Computed values

At the PBEsol, with HSE06's band energies level, CaSnO3 (space group R-3) (carriers: electrons) shows an electron density-of-states effective mass (HSE06) of 0.39 m_0.